crystal	space group	case	method	remark	result	experiment
AlHg<sub>2</sub>KS<sub>4</sub>	I222	at 0.5 gigapascals	RS-DDH	-	calculated energy band gap 2.9 eV	-
AgCu2AsO4	Pmn21	-	DFT (r2SCAN)	without LO-TO splitting	highest-frequency Γ mode without LO–TO splitting 808 cm-1	-
CuIrMo<sub>2</sub>	Fmmm	-	DFT (r2SCAN)	-	a-axis lattice constant 5.251 Å; b-axis lattice constant 5.259 Å; cell length c 8.218 Å; volumetric mass density 13.10 g/cm^3; average nearest-neighbor distance 2.626 Å; average distance between Mo and its 12 nearest neighbours 2.723 Å	-
Ir<sub>2</sub>CaSrSi<sub>2</sub>	P4mm	-	DFT-PBEsol	-	bulk modulus 54 GPa	-
ScFr<sub>3</sub>F<sub>6</sub>	I4/m	with the lattice vectors of Fr<sub>3</sub>LuF<sub>6</sub>	r²SCAN+D3(BJ)	-	ε<sub>∞</sub> (isotropic average) 2.299; long-wavelength refractive index n<sub>∞</sub> averaged over polarisation directions 1.516; extraordinary minus ordinary refractive index 0.007	-
moncheite (platinum ditelluride)	-	biaxial ε<sub>∥</sub> = -1.6%, (0001) plane	DFT (r2SCAN)	doubtful	cell length c 5.736 Å; strain perpendicular to the (0001) plane 3.970 %	unstrained PtTe2 (CdI2 type, P-3m1): a = 4.01, c = 5.201 Å
BiCaLi	P6<sub>3</sub>mc	-	DFT (r2SCAN)	-	volumetric mass density 4.378 g/cm^3; average nearest-neighbor distance 2.991 Å; a-axis lattice constant 4.926 Å; cell length c 9.240 Å; average of the 10 shortest interatomic distances from the Ca site 3.478 Å	-
PdNi<sub>2</sub>Se<sub>4</sub>	Cmmm	-	DFT-PBEsol	-	E<sub>f</sub> -0.2 eV/atom	-
Mo2RhCo	Pmmm	+2.4% uniaxial strain along [001]	DFT-PBEsol	-	near-Fermi-level density of states (DOS, window half-width ≈ 0.2 eV) 0.658 states/eV per atom; ⟨v<sub>F</sub>⟩ 4.553 10⁵ m/s; strain energy per atom 10.53 meV/atom; stress along the uniaxial loading direction (positive for tension) 9.983 GPa	-
PoAlGaO<sub>4</sub>	I-4m2	-	DFT-PBEsol	-	electron band mass 0.47 m0	-
aluminium diboride (AlB<sub>2</sub>)	P6/mmm	-	DFT (LDA)	-	C<sub>33</sub> 425.4 GPa; C<sub>44</sub> 48.24 GPa; Poisson's ratio (Hill) 0.230	-
Zr2CoSi2	C2/m	-0.8% uniaxial strain along [010]	HISS	-	calculated energy band gap 0.0 eV	-
CdNi<sub>2</sub>Sr	R-3m	-	MACE-MPA-0 (machine-learned potential)	-	E<sub>f</sub> -0.1 eV/atom	-
Tl2AsF5	I4mm	-	DFT (LDA)	-	E<sub>f</sub> -2.0 eV/atom	-
K<sub>2</sub>RbNaOI<sub>2</sub>	I4mm	-	N12	-	E<sub>f</sub> -1.2 eV/atom	-
chalcopyrite magnesium silicon arsenide	-	biaxial ε<sub>∥</sub> = -1.5%, (001) plane	DFT (LDA)	-	strain energy per atom 2.252 meV/atom; average in-plane normal stress (+ tensile, − compressive) -1.056 GPa	-